First-principles data

Calculations on IrAl intermetallic (space group Pm-3m) (on the lattice of NiAl) with PW91 yield a calculated band gap Eg of 0.00 eV.

Calculations on sodium lithium phosphide (NaLi5P2) (space group P3m1) (-1% biaxial strain in the (0001) plane) with GW (G₀W₀@PBE) yield a calculated band gap Eg of 1.65 eV.

With HSE06@PBE, we obtain for a two-dimensional crystal of molybdenum telluride (MoTe2) a calculated band gap Eg of 1.63 eV.

With PBE+D3, we obtain for CdI2-type MgI2 (remark: doubtful) a calculated band gap Eg of 3.52 eV.